We ran r2SCAN on a He interstitial defect in Cu in Fm-3m, #225 (another low site, He next to 6 Cu, 1.79 Å from the nearest ideal Cu site) and found that its closest He-Cu contact is 2.00 Å.